Within r2SCAN-L, substitutional Sn on the Ge site (6-fold site) in ZrRh₆Ge₄ in P-6m2 (doped with 12.5% tin) is found to have a density of states within about 0.4 eV of the Fermi level of 0.486 states/eV per atom. Within r2SCAN+SOC, ZrAg₅ in C2/m is found to have a density of states within about 0.4 eV of the Fermi level of 0.429 states/eV per atom. Within r²SCAN, Ga4Sb3As in Cm is found to have a density of states within about 0.4 eV of the Fermi level of 0.033 states/eV per atom and an energy of mixing from GaAs and GaSb in the P63mc structure of 26.64 meV/atom. A neutral Cu-on-Si antisite in CaCu₆Si₂ in P4/mmm (calculated in a cell of 36 atoms) was studied in r²SCAN, where its density of states within about 0.4 eV of the Fermi level equals 0.329 states/eV per atom. A neutral vacancy on the Ir sublattice (site 2 of 3) in Ir₃Rh in C2/m (calculated in a cell of 32 atoms) was studied in r²SCAN, where its density of states within about 0.4 eV of the Fermi level equals 1.015 states/eV per atom. Substitutional Nb on the Ti site in Ti₂GaN MAX phase (1/16 substitution) was studied in GGA-PBEsol, where its density of states within about 0.4 eV of the Fermi level equals 0.429 states/eV per atom. Ti5NbAl2C4 in P3m1 was studied in MS0, where its density of states within about 0.4 eV of the Fermi level equals 0.310 states/eV per atom. Substitutional Pb on the Ga site (next to 4 Ga and 8 Ni) in δ-Ni₅Ga₃ (1/12 substitution) was studied in r²SCAN, where its density of states within about 0.4 eV of the Fermi level equals 0.483 states/eV per atom.